Computed values

Compound & Space group & System & Theory & Computed electronic band gap [eV] & experiment \\
\hline
zinc-blende gallium(III) arsenide & - & - & PBEsol+D3(BJ) & 0.59 & band gap 1.42 eV (300 K, bulk) \\
Cd3Zn2Se3Te2 & Cm, monoclinic & - & HSE06 hybrid DFT & 1.34 & - \\
Sc2Se2Te & Immm, orthorhombic & - & DD-r²SCANH & 1.55 & - \\
TaVSn2 & I4mm & at 1 GPa & HISS & 0.00 & - \\